DFT results

According to N12, tetragonal Zr$_{3}$GeO$_{8}$ [I$\bar{4}$2m] ([001]–[110] shear strain: +1.2%) has a strain-induced change in total energy of 0.118 meV per atom and a shear stress of 0.315 GPa. At the PET-OMat-S (machine-learned potential) level, trigonal InSnO$_{3}$ [P$\bar{3}$1m] (-2.4% (0001) biaxial strain) shows a strain-induced change in total energy of 10.24 meV per atom and a half-trace of the in-plane stress tensor (compression negative) of -3.991 GPa. At the r2SCAN meta-GGA level, rhombohedral Mg$_{7}$S$_{2}$Se$_{2}$Te$_{3}$ [R3m] (-1.5% (11$\bar{2}$0) biaxial strain) shows a strain-induced change in total energy of 3.123 meV per atom and a half-trace of the in-plane stress tensor (compression negative) of -1.161 GPa. According to MACE-MPA-0 (machine-learned potential), orthorhombic Ta$_{4}$Au [Fmmm] (+1.6% biaxial strain in (001), no Poisson relaxation) has a strain-induced change in total energy of 11.63 meV per atom and a half-trace of the in-plane stress tensor (compression negative) of 6.225 GPa. At the DFT (PBEsol) level, MgAl2O4 [R3m] (-3.6% uniaxial strain along [11-20]) shows a strain-induced change in total energy of 11.07 meV per atom and a uniaxial stress (tension positive) of -10.56 GPa. At the r2SCAN+D3(BJ) level, rhombohedral InGeTe$_{3}$ [R$\bar{3}$] (-3% (0001) biaxial strain) shows a strain-induced change in total energy of 18.74 meV per atom and a half-trace of the in-plane stress tensor (compression negative) of -3.249 GPa. According to optB88-vdW, trigonal ordered CrS$_{1.5}$Se$_{0.5}$ [P3m1] (+1% biaxial strain in (0001), no Poisson relaxation) has a strain-induced change in total energy of 2.641 meV per atom and a half-trace of the in-plane stress tensor (compression negative) of 2.388 GPa. At the MACE-MPA-0 (machine-learned potential) level, monoclinic ReAu$_{3}$Cu [C2/c] (-3% (100) biaxial strain) (remark: doubtful: the cells may differ in a second way, such as a distortion that only some of them made, so their differences needn't come from the stated change) shows a strain-induced change in total energy of 5.355 meV per atom and a half-trace of the in-plane stress tensor (compression negative) of -2.602 GPa.